- VNi12Ga3 [P4/mmm]: DFT-r2SCAN per-atom electron population of the occupied V(3d) states 3.9, mean energy of the filled vanadium 3d states measured from the Fermi level -2.85 eV, per-atom electron population of the occupied Ni(3d) states 8.8, mean energy of the filled nickel 3d states measured from the Fermi level -2.05 eV, per-atom electron population of the occupied Ga(4s) states 1.3, mean energy of the filled gallium 4s states measured from the Fermi level -7.48 eV
- CdCuRbSe$_2$ [Cmme]: r2SCAN+rVV10 per-atom electron population of the occupied Rb(4p) states 6.0, occupied Rb 4p band centre relative to the VBM -11.06 eV, per-atom electron population of the occupied Cu(3d) states 9.8, occupied Cu 3d band centre relative to the VBM -1.37 eV, per-atom electron population of the occupied Cd(4d) states 10, occupied Cd 4d band centre relative to the VBM -8.30 eV
- RhNi$_2$Sc$_3$ [P4/mmm]: DFT-r2SCAN per-atom electron population of the occupied Sc(3d) states 1.9, mean energy of the filled scandium 3d states measured from the Fermi level -2.36 eV, per-atom electron population of the occupied Ni(3d) states 8.9, mean energy of the filled nickel 3d states measured from the Fermi level -2.10 eV, per-atom electron population of the occupied Rh(4d) states 8.4, mean energy of the filled rhodium 4d states measured from the Fermi level -2.92 eV
- C20H30N4O10 [P-1]: r2SCAN+rVV10 per-atom electron population of the occupied C(2p) states 2.6, occupied C 2p band centre relative to the VBM -5.08 eV, per-atom electron population of the occupied H(1s) states 0.6, occupied H 1s band centre relative to the VBM -5.19 eV, per-atom electron population of the occupied O(2p) states 4.7, occupied O 2p band centre relative to the VBM -3.42 eV